Computed values

Ba3NiIrO6 in R-3c; r²SCAN; largest spin moment on one atom: 1.580 μB
VSe in Fm-3m; r²SCAN (remark: not the ground state); largest spin moment on one atom: 2.672 μB
Na5O4V in No. 59; r²SCAN; largest spin moment on one atom: 1.760 μB
Cs2F9KNi3 in No. 194; PBE+U; largest spin moment on one atom: 1.830 μB
CsVAs2Te7 in C2; BLYP; largest spin moment on one atom: 1.735 μB
F4NaNiRb in No. 107; vdW-DF-cx; largest spin moment on one atom: 1.677 μB
F6Ni3O6V4 in No. 5; PBE+U; largest spin moment on one atom: 1.880 μB
Ge5La2Ni3 in No. 72; PBE; largest spin moment on one atom: 0.000 μB
Br6CrFe, atomically thin sheet, in-plane strain: +1.6%, biaxial; HSE06 (remark: not the ground state); largest spin moment on one atom: 4.032 μB
CrNaSe2 in No. 166, +3% [0001]/[1-100] shear strain; PW91; largest spin moment on one atom: 3.033 μB; energy relative to the unstrained cell: 1.509 meV/atom; shear stress: 0.774 GPa; vs expt.: unstrained CrNaSe2 (R-3m): ordered moment = 2.3 μB (for Cr, neutron diffraction)
BaF12Fe4Na2 in No. 8; r²SCAN; largest spin moment on one atom: 3.690 μB
rubidium hexafluoromanganate(IV) (Rb2MnF6) in No. 225, (111)-plane biaxial strain: +1.6%, cell clamped out of plane; HSEsol; largest spin moment on one atom: 2.897 μB
MgMnTe2 in No. 115; LDA; largest spin moment on one atom: 4.297 μB
MoNi15Al4 in P4/mmm; PBE; largest spin moment on one atom: 0.260 μB
TiFeO3 in R3c; HSE06; largest spin moment on one atom: 3.706 μB; vs expt.: TiFeO3 (ilmenite, R-3): ordered moment = 4 μB (for Fe)
Cr2Ge4Mn2Ni in No. 64; PBE; largest spin moment on one atom: 2.870 μB
LiFeNbO4 in Imma; LDA; largest spin moment on one atom: 3.333 μB
K2N6NiO12Sr in No. 202; B3LYP; largest spin moment on one atom: 1.525 μB
Se4VZr in No. 7; HSE06; largest spin moment on one atom: 1.614 μB
Li4Nb3Mn3Te2O16 in Cm; r²SCAN (remark: not the ground state); largest spin moment on one atom: 4.101 μB
AsNiO6V in No. 9; RPBE; largest spin moment on one atom: 1.546 μB
Ba2LuMn3O7 in No. 47; r²SCAN; largest spin moment on one atom: 4.160 μB
Li2FeAlO4 in Pc; r²SCAN; largest spin moment on one atom: 4.040 μB
K6Ni2O5 in No. 12; PBE+U; largest spin moment on one atom: 1.600 μB